First-principles data

Formula; Space group; Case; Theory; Remark; Result
O8Si3Sn; C2/m, #12; Ge at the Si position (site 1 of 2), 1/9 substitution; PBE; -; "lattice constant a 8.732 Å; b lattice parameter 5.740 Å; unit-cell parameter c 4.417 Å; average distance from the dopant site to its 6 nearest neighbors 1.904 Å; volume change per atom 1.675 %"
Co6Ge3Ni2Si; Pm, #6; -; r2SCAN; -; computed electronic band gap 0.0 eV
Lu2Se3; Immm, #71; -; PBE0@PBE; -; computed minimum direct band gap 3.407 eV
In2Ga2As3Sb; Cm; (010) surface, 8.5 Å film; PBEsol; -; computed minimum direct band gap 0.946 eV
ZrHfCN; I-4m2; -; PBEsol; -; mean atomic volume 12 Å³/atom
Bi2Sb2Se3Te3; Cm, #8; free-standing 2D crystal, 1-layer; vdW-DF-C09; doubtful: it includes the strain energy of another functional's geometry; E_f -0.2 eV atom⁻¹
Al2GaSb3; P3m1, #156; (11-20)-oriented surface, thickness t = 4.4 Å; PBE; -; ionisation energy 5.0 eV
GaAl3N4; P-43m; neutral Ga vacancy, 32-atom cell; PBE+rVV10L; -; "total spin magnetic moment of the cell 3 μ_B; maximum local spin moment 0.422 μ_B"
vacancy-ordered double perovskite Cs2I6Pt; -; -; SevenNet-0+D3(BJ) (machine-learned potential); -; E_f -1.2 eV atom⁻¹
HfTiVN3; P-3m1; Zr substituting for Ti, 25% Zr; PBE; -; density of states within about 0.4 eV of the Fermi energy 0.531 states/eV per atom
AlAs2Ga6InP6; P1, #1; -; GFN1-xTB (tight binding); -; enthalpy of mixing ΔH_mix from the Cm end members Ga3AlP3As and Ga3InP3As -15.59 meV per atom
N8Si5Zr; I-4, #82; neutral N-site vacancy (next to 3 Si), 28-atom supercell, referenced to the pure elements; PBEsol; -; energy of formation 4.9 eV
Ge2SiSn; R3m, #160; (11-20)-oriented surface, 6.3-Å-thick slab passivated with hydrogen; PBE; -; computed minimum direct band gap 1.433 eV
PdPb4; Ccce; -; PBEsol; -; mean atomic volume 27 Å³/atom
GeTe4Zr; Cmc2_1, #36; (110)-oriented surface, thickness t = 7.7 Å; PBE; -; ionisation energy 4.7 eV
CuNa2S4Ti; P-6m2, #187; -; PBE+U; -; density of states within about 0.4 eV of the Fermi energy 0.543 states/eV per atom
Si5CGe4; R3m; Al substituting for Si (site 2 of 5), 1 in 15; PBE; doubtful: it includes the strain energy of another functional's geometry; substitution energy E_sub 0.4 eV
PdPt3; Pm-3m, #221; (111)-oriented surface, thickness t = 9.1 Å; LDA; doubtful: it includes the strain energy of another functional's geometry; surface energy per unit area 2.0 J/m^2
Si3Sn; P2/m, #10; (100)-oriented surface, 17.1-Å-thick slab passivated with hydrogen; SCAN; doubtful: it includes the strain energy of another functional's geometry; γ (relative to bulk and molecular H2) 0.206 J/m^2
AlBiGaSb; R3m, #160; Si at the Sb position, 1/7 substitution; MACE-MPA-0+D3(BJ) (machine-learned potential); -; substitution energy E_sub 0.7 eV
Ge2NiPt; P2_1/m, #11; (010)-oriented surface, thickness t = 5.4 Å; PBEsol; -; density of states within about 0.2 eV of the Fermi energy 0.520 states/eV per atom
Hf3CN2; P6322; (10-10) surface, 9.4 Å film; PET-OMAD-S (machine-learned potential); -; surface energy per unit area 2.9 J/m^2
Mo3S8Ti; P-6m2, #187; neutral Mo on the S site (site 2 of 4), 36-atom supercell, referenced to the pure elements; LDA; doubtful: it includes the strain energy of another functional's geometry; energy of formation 4.1 eV
Ni; -; (111)-oriented surface, thickness t = 8.0 Å; PBEsol; -; "mean nearest-neighbour distance 2.428 Å; film thickness (nucleus to nucleus) 5.937 Å; closest atom–atom distance 2.428 Å"